First-principles data

silicon (Si), Au_i center, charge 0, spin 1/2, about Td symmetry, nucleus: Si with 4 Si at 2.35 to 2.36 Å, 9.74 Å from the atom with the most spin, mean of 12 alike
functional: PBEsol on HSE06 geometries
remark: this charge is never the stable one; probably depends on the cell's size
Voronoi spin population of the atom: 0.005 electrons

zinc-blende Si0.5Ge0.5 (F-43m, no. 216), V_Si center, an ordered alloy, charge +1, spin 1/2, about C3v symmetry, nucleus: Si with 4 Ge at 2.40 to 2.43 Å, 5.95 Å from the atom with the most spin, mean of 3 alike
functional: HSE06 hybrid DFT
remark: sensitive to the k-mesh
Voronoi spin population of the atom: 0.022 electrons
s-orbital spin population in the atom's PAW sphere: 0.001 electrons
spin-up minus spin-down p occupation in the atom's PAW sphere: 0.009 electrons

alpha-quartz silica, C_Si center, charge -1, spin 1/2, about C1 symmetry, nucleus: Si with 4 O at 1.60 to 1.63 Å, 2.9 Å from the atom with the most spin
functional: r2SCAN on HSE06 geometries
remark: this charge is never the stable one
Voronoi spin population of the atom: 0.022 electrons

baddeleyite-type hafnium oxide, Cu_i center, charge 0, spin 1/2, about C1 symmetry, nucleus: Hf with 7 O at 2.08 to 2.30 Å and 1 Cu at 2.57 Å, 2.57 Å from the atom with the most spin
functional: DD-PBE0 on HSE06 geometries
remark: this charge is never the stable one
Voronoi spin population of the atom: 0.155 electrons

β-silicon nitride, V_N center, charge +2, spin 1/2, on the N site with 3 Si at a mean 1.73 Å, about Cs symmetry, nucleus: Si with 3 N at 1.68 Å, with the most spin
functional: PBEsol on HSE06 geometries
remark: this charge is never the stable one
Voronoi spin population of the atom: 0.198 electrons

3C-silicon carbide, V_C-H_i pair, 3C polytype, charge 0, spin 1/2, about C2v symmetry, nucleus: Si with 4 C at 1.87 to 1.89 Å, 3.0 Å from the atom with the most spin, mean of 4 alike
functional: r2SCAN on HSE06 geometries
Voronoi spin population of the atom: 0.009 electrons

bixbyite indium oxide (Ia-3, no. 206), Fe_In center, charge 0, spin 5/2, on the In site with 6 O at a mean 2.19 Å, about C2 symmetry, nucleus: In with 6 O at 2.12 to 2.24 Å, 3.35 Å from the atom with the most spin, mean of 2 alike
functional: HSE06 hybrid DFT
Voronoi spin population of the atom: 0.001 electrons
spin-up minus spin-down p occupation in the atom's PAW sphere: 0.001 electrons

cubic boron nitride, C_N center, charge 0, spin 1/2, about C3v symmetry, nucleus: C with 4 B at 1.56 to 1.74 Å, part of the defect and with the most spin
functional: r2SCAN on HSE06 geometries
Voronoi spin population of the atom: 0.338 electrons

zircon-type hafnium silicate, V_O-H_i pair, charge 0, spin 1/2, about Cs symmetry, nucleus: Hf with 7 O at 2.10 to 2.31 Å and 1 H at 2.33 Å, 3.66 Å from the atom with the most spin
functional: HSE06 hybrid DFT
remark: this charge is never the stable one
Voronoi spin population of the atom: 0.189 electrons
s-orbital spin population in the atom's PAW sphere: 0.004 electrons
spin-up minus spin-down p occupation in the atom's PAW sphere: 0.006 electrons
d-orbital spin population in the atom's PAW sphere: 0.172 electrons

rutile tin dioxide (P42/mnm, no. 136), Mg_Sn center, charge +1, spin 3/2, about Cs symmetry, nucleus: Sn with 6 O at 2.06 to 2.10 Å, 4.26 Å from the atom with the most spin, mean of 2 alike
functional: PBEsol on HSE06 geometries
remark: a lower, rearranged state exists; the ground state is unsure; not a gapped ground state in this method
Voronoi spin population of the atom: -0.001 electrons

gallium phosphide (GaP), H_i center, charge 0, spin 1/2, about C3v symmetry, nucleus: Ga with 4 P at 2.35 to 2.38 Å and 1 H at 2.53 Å, 3.9 Å from the atom with the most spin, mean of 3 alike
functional: r2SCAN on HSE06 geometries
remark: this charge is never the stable one
Voronoi spin population of the atom: 0.033 electrons

monoclinic zirconia, V_O center, charge -1, spin 1/2, on the O site with 4 Zr at a mean 2.21 Å, about C1 symmetry, nucleus: Zr with 6 O at 2.11 to 2.22 Å, 3.31 Å from the atom with the most spin
functional: DD-PBE0 on HSE06 geometries
Voronoi spin population of the atom: 0.188 electrons

zinc oxide (ZnO), N_O-Zn_i pair, charge +2, spin 1/2, about C1 symmetry, nucleus: Zn with 4 O at 1.92 to 2.26 Å, 1 N at 2.11 Å and 5 Zn at 2.48 to 2.65 Å, part of the defect, 2.11 Å from the atom with the most spin
functional: PBEsol on HSE06 geometries
Voronoi spin population of the atom: 0.003 electrons

sinoite (disilicon dinitride oxide), Cu_Si center, charge 0, spin 3/2, about C1 symmetry, nucleus: Si with 1 O at 1.61 Å and 3 N at 1.71 to 1.77 Å, 3.16 Å from the atom with the most spin
functional: DD-PBE0 on HSE06 geometries
Voronoi spin population of the atom: 0.003 electrons

cubic yttrium oxide, F_O center, charge 0, spin 1/2, about C1 symmetry, nucleus: Y with 5 O at 2.21 to 2.37 Å and 1 F at 2.60 Å, with the most spin
functional: DD-PBE0 on HSE06 geometries
remark: this charge is never the stable one
Voronoi spin population of the atom: 0.229 electrons

rutile titanium dioxide, W_Ti center, charge +1, spin 1/2, about D2h symmetry, nucleus: Ti with 6 O at 1.94 to 2.00 Å, 3.6 Å from the atom with the most spin, mean of 4 alike
functional: HSE06 hybrid DFT
Voronoi spin population of the atom: 0.019 electrons
s-orbital spin population in the atom's PAW sphere: 0.001 electrons
spin-up minus spin-down p occupation in the atom's PAW sphere: 0.001 electrons
d-orbital spin population in the atom's PAW sphere: 0.018 electrons